H at the asymmetric 52.2° grain boundary (3 -4 0)/(2 -11 10) (Σ75) in fcc Cu, lowest arrangement found, 8.34 solute atoms per nm² | r2SCAN (remark: not checked against measurements; a lower structure may exist) | ΔE_seg averaged per solute atom, reference most stable site in bulk Cu (negative = bound): -0.28 eV
gas-phase formation of MoO(SiHCl2)Cl3 and HCl from MoOCl4 and SiH2Cl2 by silylation | transition-state theory with Eckart tunneling on ωB97M-V//ωB97X-D3(BJ) (ωB97X-V for some structures) (remark: not checked against measurements) | log10 of the per-collision reaction probability at 100 °C in the high-pressure limit: -23.4 | log10 of the per-collision reaction probability at 200 °C in the high-pressure limit: -19.6 | log10 of the per-collision reaction probability at 300 °C in the high-pressure limit: -17.0 | log10 of the per-collision reaction probability at 400 °C in the high-pressure limit: -15.2
monoclinic As2Te3, C interstitial (C_i) | DD-RSH-CAM (remark: a further charge may be stable; a lower state may be missing; this method missed its lab check) | lowest stable net charge: 0.00 e
aqueous Ge-O scission with HCl as the etching species (GeF3-OGe(OH)3 cluster for GeO2), 3 additional explicit water molecules, 1 M preassociated etchant, associative pathway | ωB97M-V/SMD//B3LYP-D4 (remark: this method missed its lab check) | electronic energy ΔE of transition state 4 (H transfer) with respect to the free reactants: -91.9 kJ mol⁻¹ | electronic energy of the adduct formed as the fourth intermediate, taking the reactants at infinite separation as zero: -99.3 kJ mol⁻¹ | relative electronic energy of the Ge–O bond-breaking transition state TS5 (separated reactants as zero): -88.8 kJ mol⁻¹ | ΔE_el(separated reactants → product complex): -96.2 kJ mol⁻¹